Calculated properties

Ag5PS4Cl2 [Amm2] | RPBE | average electron effective mass 0.25 mₑ
orthorhombic Cu3AsP2Cl2 [#42], at p = 3 GPa | RPBE | density of states within about 0.2 eV of the Fermi energy 0.372 states/eV per atom
hcp Au, (11-20) plane strained biaxially by +1.6% | DFT (PBE) | density of states within about 0.2 eV of the Fermi energy 0.303 states/eV per atom | average band velocity magnitude at EF 12.86 10⁵ m/s | average in-plane stress (tensile positive) 0.763 GPa
marcasite-type FeSe2 [#58], uniaxial strain ∥ [001]: +3%, transverse dimensions constant | GW (G0W0 from PBE) (remark: doubtful) | calculated minimum direct band gap 0.641 eV
orthorhombic ordered Mg0.25Cd0.75Se [#38], same cell size and shape as MgCd3S4 | DFT (PBE) (remark: doubtful) | average high-frequency dielectric constant 6.490 | long-wavelength index of refraction (isotropic average) 2.548
cubic CeLaOs4 [#216] | DFT (PBEsol) | formation energy from the elements -0.10 eV atom⁻¹
monoclinic Ga2NP [#6], (100) plane strained biaxially by -1% | MACE-MPA-0+D3(BJ) (machine-learned potential) | cell volume per atom 15.2 A^3/atom
Y2GeSiO7 [Cm], -0.5% biaxial strain in the (010) plane | DFT (r2SCAN) | hole eff. mass (directional harmonic avg.) 3.106 mₑ
monoclinic Cs4SnTeS3 [#9] | DFT (r2SCAN) (remark: doubtful: it includes the strain energy of another functional's geometry) | relative energy vs. R3m ordering -8.888 meV/atom
monoclinic ordered NbMoSe2.5Te1.5 [#6], +1.6% [001] uniaxial strain | PBE+D3(BJ) | cell parameter a 5.928 Å | lattice constant b 3.413 Å | unit-cell parameter c 13.23 Å | ρ 7.165 g cm⁻³ | average nearest-neighbor distance ⟨dNN⟩ 2.609 Å | shortest Mo–neighbor distance in the first coordination shell 2.541 Å
hexagonal Ru6PtNi [#187] | MACE-MPA-0 (machine-learned potential) | c44 135.1 GPa | Voigt-Reuss-Hill Poisson ratio ν_VRH 0.288 | polycrystalline longitudinal elastic wave velocity vl 6.381 km/s | polycrystalline transverse sound velocity 3.484 km/s | elastic Debye temperature θD 483.7 K
tetragonal PbSn4Se5 [#139] | DFT (PBEsol) | K0 56 GPa
monoclinic ordered Hf0.75Zr0.25S1.25Se0.75 [#8], (100)-plane biaxial strain: +1%, cell clamped out of plane | r2SCAN+D3(BJ) | average nearest-neighbor distance ⟨dNN⟩ 2.582 Å | shortest Zr–neighbor distance in the first coordination shell 2.563 Å | largest Zr–ligand distance in the first coordination shell 2.694 Å
rhombohedral Hf2CO [#166] | DFT (PBE) | cell volume per atom 12.4 A^3/atom
SnAsF [F-43m], at 1.5 GPa | r2SCANh (remark: doubtful: the run may have ended in a false, metastable or unconverged electronic or spin state) | calculated minimum direct band gap 0.256 eV
AsSbSTe2, sheet, ε_biax = +1.5% in plane | AM05 (remark: doubtful: the k-points may have missed a band edge, or a crossing of bands) | calculated minimum direct band gap 0.952 eV
trigonal ordered W0.75Mo0.25S1.75Se0.25 [#156], -1% [1-100] uniaxial strain | DFT (r2SCAN) | hole eff. mass (directional harmonic avg.) 0.822 mₑ
InGa2AlSb4 [Pmm2] | PW91 | calculated band gap Eg 0.21 eV
cubic Al4AsN3 [#215] | revPBE+D3(BJ) | calculated band gap Eg 0.00 eV
orthorhombic ordered BaZr0.5Ti0.5O3 [#38] | CHGNet 0.3.0 (machine-learned potential) | cell volume per atom 14.6 A^3/atom
rhombohedral ordered InGa0.5Al0.5O3 [#146] | DFT (PBEsol) | calculated band gap Eg 2.12 eV
rhombohedral LaBiAl2O6 [#155] | DFT (r2SCAN) | hole eff. mass (directional harmonic avg.) 1.820 mₑ
cubic CoAl3 [#221], +3% [111] uniaxial strain | DFT (PBEsol) | density of states within about 0.2 eV of the Fermi energy 0.383 states/eV per atom | energy difference ΔE with respect to the unstrained lattice 5.856 meV/atom
orthorhombic CoAgSi2 [#31] | DFT (r2SCAN) | density of states within about 0.2 eV of the Fermi energy 0.372 states/eV per atom